DFT results

Compound; Symmetry; Functional; Remark; Formation energy per atom [eV/atom]
Al4N3P; P3m1; DFT (r2SCAN); -; -1.14
Al7P2As2Sb3; I-4m2; hybrid DFT (HSE06); doubtful: it includes the strain energy of another functional's geometry; -0.46